Simulation summary

RbKSiTeS2 in No. 12; r2SCAN+rVV10; mean Bader atomic volume of rubidium 30.6 Å³; mean Bader atomic volume of potassium 22.7 Å³; mean Bader atomic volume of silicon 8.6 Å³; mean Bader atomic volume of tellurium 54.7 Å³; mean Bader atomic volume of sulfur 38.7 Å³
FeNi2AuN in P4/mmm; r2SCAN meta-GGA; d ln M/d ln V 0.53; modulus of hydrostatic compression 208 GPa
LaBi2Cu2O4Te2 in No. 139; r2SCAN+rVV10; mean Bader atomic volume of lanthanum 17.5 Å³; mean Bader atomic volume of bismuth 21.0 Å³; mean Bader atomic volume of copper 14.1 Å³; mean Bader atomic volume of oxygen 13.8 Å³; mean Bader atomic volume of tellurium 32.8 Å³
Fr2UO2S2 in No. 12; r2SCAN with spin–orbit coupling; hole-band spin splitting 0.00 meV; spin-splitting coefficient αVB 0.00 eV Å; spin-orbit-induced spin splitting in the conduction band 0.00 meV; linear spin-splitting coefficient of the conduction band 0.00 eV Å
Sc2FeIr5B2 in No. 127; r2SCAN meta-GGA; net magnetization 0.46 Bohr magnetons per atom
BaAgSb in No. 187, 121Sb Mössbauer parameters; r2SCAN+rVV10; δ(Sb) relative to InSb 1.40 mm/s; eQV_zz(Sb) 6.26 mm/s; antimony electric field gradient (Vzz) -14.3 ×10²¹ V/m²; Sb-site field-gradient asymmetry parameter 0.00
RaAl2O(BO3)2 in R32; r2SCAN shifted to the HSE06 gap; long-wavelength limit of the optical refractive index n∞ 1.54; electronic contribution to the dielectric constant 2.38; n(589 nm) 1.56; long-wavelength refractive-index anisotropy 0.045; birefringence Δn at 589 nm 0.047; Abbe coefficient 71
MnTcCl6 in No. 5; r2SCAN+U+rVV10 shifted to the HSE06 gap; long-wavelength limit of the optical refractive index n∞ 2.06; electronic contribution to the dielectric constant 4.24; n(589 nm) 2.20; long-wavelength refractive-index anisotropy 0.079; birefringence Δn at 589 nm 0.148; photon energy at which the direct absorption coefficient reaches 1 μm⁻¹ 2.61 eV